Calculations on Al4 Pt1 Zn1(100) surface in I422 (6.1 Å film) with LDA (remark: doubtful) yield a density of states within about 0.2 eV of the Fermi level of 0.551 states/eV per atom.